First-principles data

trigonal MoZrC₂ in P3m1 by GGA-PBE => near-Fermi-level density of states (DOS, window half-width ≈ 0.2 eV) 0.464 states/eV per atom
monoclinic ZrHfCN in Cm by SCAN => near-Fermi-level density of states (DOS, window half-width ≈ 0.2 eV) 0.225 states/eV per atom
cubic Sb (antimony) in Pm3̄m by GGA-PBE (remark: doubtful) => near-Fermi-level density of states (DOS, window half-width ≈ 0.2 eV) 0.503 states/eV per atom
orthorhombic PtAuCuAl in Pmmm, 9 GPa by LDA => near-Fermi-level density of states (DOS, window half-width ≈ 0.2 eV) 0.352 states/eV per atom